Calculated properties

PBE run on Ti2NbVO8 (space group C2/m) finished: volume = 10.9 Å³ per atom